DFT results

amorphous InGaZnO4 generated with a cooling rate of 270 K/ps, O atom (bonded to 3 In and 1 Ga; 2.83 Å from the defect) at an O vacancy (charge 0; the missing O was bonded to 2 In and 1 Ga; nearest metals Ga at 1.6 Å, In at 1.7 Å, In at 2.5 Å, In at 3.5 Å and In at 3.5 Å) | HSE06 on r2SCAN geometries (remark: such values missed their lab check; a learned potential made the glass) | C_Q (e²qQ/h) of ¹⁷O: -3.08 MHz
OH-terminated α-cristobalite SiO2(101), 4.9 single SiOH/nm², reaction O-HfBr3* + H2O → O-HfBr2(OH)* + HBr (co-reactant's ligand exchange; following O-H* + HfBr4 → O-HfBr3* + HBr; the grafted Hf is bonded to one O and one OH of the surface), slab model with a 1.63 nm² lateral cell | transition-state theory on RPBE//r2SCAN+rVV10 (remark: r2SCAN+rVV10 missed its lab check on barriers; the products lie above the transition state) | log10 of the reaction rate per free site in s⁻¹ from the gas at 1 Torr and 200 °C: 0.3 | log10 of the reaction rate per free site in s⁻¹ from the gas at 1 Torr and 300 °C: 0.8 | log10 of the reaction rate per free site in s⁻¹ from the gas at 1 Torr and 400 °C: 1.2 | log10 of the surface reaction rate constant in s⁻¹, starting from the adsorbed state, at 100 °C: 4.4 | log10 of the surface reaction rate constant in s⁻¹, starting from the adsorbed state, at 200 °C: 6.5 | log10 of the surface reaction rate constant in s⁻¹, starting from the adsorbed state, at 300 °C: 7.8
SiH2Br⁻ formation by electron attachment to gas-phase SiH3Br with loss of a neutral hydrogen atom | CCSD(T)//ωB97X-D3(BJ) (remark: not checked against measurements) | 0 K thermochemical threshold energy: 1.86 eV
the gas-phase dissociation CoCp(CO)⁺ → CoCp⁺ + CO | ωB97M-V//ωB97X-D3(BJ) (remark: not checked against measurements; unsure, as CCSD(T) disagrees; a ground state's spin is unsure) | fragmentation energy at 0 K: 1.29 eV
polar orthorhombic ZrO2 (space group 29) with a cation-site Ti fraction of 6.25%, -3% biaxial strain relative to the polar phase's (111) plane, lowest-energy orientation for this phase, one Zr30Ti2O64 SQS cell | HSE06 on r2SCAN+rVV10 geometries (remark: not checked against measurements) | calculated electronic band gap (counting any defect levels): 4.8 eV
non-crystalline In–Ga–Zn oxide with [In]:[Ga]:[Zn] = 1:2:1, Ga atom (bonded to 4 O; 3.27 Å from the defect) at interstitial H (charge -1; as H on metal; nearest metals Zn at 1.6 Å, In at 1.9 Å, Ga at 2.8 Å, In at 2.9 Å and In at 2.9 Å) | LAK on r2SCAN geometries (remark: such values missed their lab check; a learned potential made the glass; usually not the lowest form at this charge; the sign means little, as η is near 1) | ⁷¹Ga NMR quadrupolar coupling parameter C_Q: -14.5 MHz
gas-phase dissociation GeHEt2 → GeEt2 + H | ωB97M-V//ωB97X-D3(BJ) (remark: not checked against measurements) | energy required to break the bond at T = 0 K: 2.26 eV
the gas-phase dissociative ionization e⁻ + Ru(allyl)Br(CO)2 → RuBr(CO)2 + allyl⁺ + 2 e⁻ | B2GP-PLYP-D3(BJ)//ωB97X-D3(BJ) (remark: not checked against measurements) | 0 K thermochemical threshold energy: 10.52 eV
the reaction MoO(NH)Cl3* → MoO(NH)Cl2* + Cl* on Mo/N-terminated β-Mo2N(001) | rev-vdW-DF2 (remark: this method missed its lab check) | activation energy from the adsorbed reactant: 0.08 eV
tetragonal P42/nmc ZrO2 with Mg substituting 3.12% of the cation sites and charge-compensating vacancies on 1.56% of the O sites, +1% biaxial strain relative to the polar phase's (111) plane, lowest-energy orientation for this phase, one Zr31MgO63 SQS cell | r2SCAN+rVV10 | mean Born charge of magnesium: 2.28 e | mean Born charge of zirconium: 5.39 e | mean Born charge of oxygen: -2.69 e
bare W(110), reaction Hf(NMe2)4 → Hf(NMe2)3* + NMe2* (Hf(NMe2)4 = tetrakis(dimethylamido)hafnium) at a full inhibitor layer of methoxytrimethylsilane (bound by SiMe3(OMe) → SiC4H11O* + ½ H2; 2.7 per nm²), 1.48 nm² cell | r2SCAN+rVV10 (remark: the inhibitors move aside, over an unknown barrier) | length of the reacting Hf–N bond in the transition-state structure: 2.96 angstrom | length of the reacting N–W bond in the transition-state structure: 2.25 angstrom
an interstitial O2 molecule in amorphous In-Ga-Zn oxide (In:Ga:Zn = 5:1:3) | HISS (remark: a learned potential made the glass; not checked against measurements, and a related check on crystals missed; the sites that gave a value needn't be typical) | standard deviation over sites beside voids of the effective correlation energy U: 0.29 eV